First-principles data

At the r²SCAN+rVV10 level, atomic H adsorbed on α-quartz SiO2(10-10) with 7.6 vicinal silanols per nm² (coverage 0.76 per nm²) shows a surface deformation energy of 0.00 eV, an interaction energy between the distorted adsorbate and distorted surface of -0.09 eV, a nonlocal correlation contribution to the adsorption energy (dispersion) of -0.04 eV, a ZPE change on adsorption of 0.04 eV and a harmonic wavenumber of the highest-frequency adsorbate mode of 213 cm⁻¹.

At the r²SCAN+rVV10 level, SiMeCl3 adsorbed on hydroxylated α-Al2O3(0001), with 15.3 bridging OH per nm² (coverage 0.73 per nm², intact) shows a surface deformation energy of 0.03 eV, an adsorbate distortion energy of 0.01 eV, an interaction energy between the distorted adsorbate and distorted surface of -0.57 eV and a nonlocal correlation contribution to the adsorption energy (dispersion) of -0.30 eV.